Computed values

[r²SCAN+D3(BJ)] In4SSeTe4 (space group Cm, monoclinic): density of states within about 0.4 eV of the Fermi level = 0.197 states/eV per atom
[r²SCAN] Mg2YPt9 (space group P4/mmm, tetragonal), Cu substituting for Mg, 1 in 4: lattice constant a = 3.994 Å, lattice constant c = 11.85 Å, mean distance from the doped site to its 12 nearest neighbours = 2.761 Å, change in volume per atom = -0.657 %
[GGA-PBEsol] FeRhNi6 (space group P-6m2): density of states within about 0.4 eV of the Fermi level = 1.194 states/eV per atom, spin polarisation near the Fermi level = -51.81 %, largest spin moment on one atom = 2.941 μB
[r²SCAN] CaLa5Au6 (space group C2/m, monoclinic): density of states within about 0.4 eV of the Fermi level = 0.766 states/eV per atom